First-principles data

CaBi2 (space group Cmcm), (131) surface plane by r²SCAN+rVV10 -> work function φ 3.96 eV
MgHfIr2 (space group Fm-3m), (331) surface plane by r2SCAN meta-GGA -> work function φ 4.15 eV